DFT results

PET-OMat-S (machine-learned potential) run on Zr2CoNi2PdGe3 in Amm2 (remark: doubtful: the cell and its end members may not have kept one structure) finished: energy of mixing from Zr2CoPd3Ge3 and Zr2CoNi3Ge3 in the Amm2 structure = -5.953 meV/atom